Calculated properties

Formula	System	Functional	Remark	Net Hf growth per cycle (100 °C) [atoms/nm²]	Net Si growth per cycle (100 °C) [atoms/nm²]	Net Hf growth per cycle (200 °C) [atoms/nm²]	Net Si growth per cycle (200 °C) [atoms/nm²]	Net Hf growth per cycle (300 °C) [atoms/nm²]	Net Si growth per cycle (300 °C) [atoms/nm²]
thermal ALD of HfSi on Si-terminated HfSi(210) (axes b < c < a) from HfCp2Cl2, then SiH2I2	doses: 10 Pa for 2 s then 100 Pa for 10 s, with 5 s purges	a mean-field microkinetic model on rev-vdW-DF2 (worse than guessing on published processes)	this model missed its lab check; the model has no sink for the precursor's carbon, so any that stays limits growth; no growth of HfSi, with solid SiC favoured; that may be false, as this functional puts deposition too far uphill	0.00	0.00	0.00	0.00	0.00	0.00